DFT results

Compound & Space group & Case & Method & Remark & Result \\
\hline
4H-silicon carbide & - & N interstitial (N_i), net spin 0 μB at charge +1 and 1 μB at charge 0 & HISS & such values missed their lab check & vertical emission energy if radiative (electron capture at charge +1) 2.02 eV; vertical photoionization energy (electron release from charge 0) 3.07 eV; vertical emission energy if radiative (hole capture at charge 0) 0.62 eV; vertical photoionization energy (hole release from charge +1) 1.66 eV \\
beta-silicon nitride & - & N vacancy defect adjacent to a Si vacancy defect (VN–VSi), on the N site with 3 Si neighbours at a mean 1.73 Å, net spin 3 μB at charge +2 and 2 μB at charge +1 & HISS & the same atoms are lower as another defect; the spin is unsure; such values missed their lab check & vertical emission energy if radiative (electron capture at charge +2) 4.76 eV; vertical photoionization energy (electron release from charge +1) 6.62 eV; vertical photoionization energy (hole release from charge +2) 1.86 eV \\
beta-Ga2O3 & C2/m & Cu on Ga's site, on the Ga site with 6 O neighbours at a mean 2.00 Å, net spin 2 μB at charge 0 and 1 μB at charge -1 & HSE & the host also self-traps holes; such energies were too low in their lab check & vertical emission energy if radiative (hole capture at charge -1) 1.12 eV; vertical photoionization energy (hole release from charge 0) 3.06 eV \\
diamond cubic Si & Fd-3m & Cu on Si's site, net spin 1 μB at charge 0 and 0 μB at charge -1 & DD-r²SCAN & the spin is unsure; a lower electronic state was found; such values missed their lab check & vertical emission energy if radiative (electron capture at charge 0) 0.46 eV; vertical photoionization energy (electron release from charge -1) 0.81 eV; vertical emission energy if radiative (hole capture at charge -1) 0.34 eV; vertical photoionization energy (hole release from charge 0) 0.68 eV \\
alpha-quartz silica & - & B on the Si site adjacent to an O vacancy defect (BSi–VO), net spin 1 μB at charge 0 and 0 μB at charge -1 & HISS & the pair isn't bound at some charges; such values missed their lab check & vertical emission energy if radiative (electron capture at charge 0) 0.97 eV; vertical photoionization energy (electron release from charge -1) 6.14 eV; vertical emission energy if radiative (hole capture at charge -1) 2.83 eV; vertical photoionization energy (hole release from charge 0) 8.01 eV \\
m-hafnium oxide & - & Ti interstitial (Ti_i), net spin 1 μB at charge -1 and 0 μB at charge -2 & r²SCAN & one charge would lose its carrier to a band; the host also self-traps holes; such energies were too low in their lab check & vertical emission energy if radiative (hole capture at charge -2) 4.05 eV \\
hexagonal gallium nitride & - & O interstitial (O_i), net spin 1 μB at charge +1 and 0 μB at charge 0 & HISS & the same atoms are lower as another defect; such values missed their lab check & vertical emission energy if radiative (electron capture at charge +1) 1.52 eV; vertical photoionization energy (electron release from charge 0) 3.87 eV; vertical emission energy if radiative (hole capture at charge 0) 0.18 eV; vertical photoionization energy (hole release from charge +1) 2.54 eV \\
alpha-alumina & - & Ru on the Al site (RuAl), net spin 1 μB at charge 0 and 0 μB at charge -1 & HSE & such energies were too low in their lab check & vertical emission energy if radiative (electron capture at charge 0) 2.69 eV; vertical photoionization energy (electron release from charge -1) 4.85 eV; vertical emission energy if radiative (hole capture at charge -1) 3.26 eV; vertical photoionization energy (hole release from charge 0) 5.43 eV \\